Sr2ZrSnO6 (space group C2/m, no. 12) | rigid-ion Morse (force field) | V/N 13.7 Å3/atom
HfZrN (space group Pmn21), (100) surface, 8.2 Å film | r2SCAN+SOC | workfunction 3.19 eV
AlAs (aluminum arsenide), (110)-oriented surface, t_film = 4.1 Å | DFT-PBE | electron affinity (EA) 3.70 eV [experiment: AlAs (zincblende, F-43m): electron affinity = 3.5 eV (298 K)]
FeB-type titanium monosilicide | DFT-PBEsol (remark: doubtful: it includes the strain energy of another functional's geometry) | E_form -0.85 eV/atom [experiment: formation enthalpy = -164.6 kJ/mol (298 K)]
InS (space group C2/m), sheet, 3 layers | DFT (LDA) | electron affinity (EA) 4.29 eV
Sn2Si3C4Ge (space group Cm, no. 8), P-on-C substitution (site 3 of 4), 1 out of 12 | DFT-PBEsol | substitution energy E_sub -0.61 eV
Sn5Ge11 (space group Pmm2), neutral Sn vacancy (site 2 of 3), 32-atom cell | DFT (r2SCAN) | electronic density of states near the Fermi level (within about 0.4 eV) 0.224 states/eV per atom
BiSbO2Br2, two-dimensional (2D) nanosheet | LDA (VWN) (remark: doubtful: it includes the strain energy of another functional's geometry) | alloy formation energy referenced to the corresponding BiOBr and SbOBr sheets -11.16 meV/atom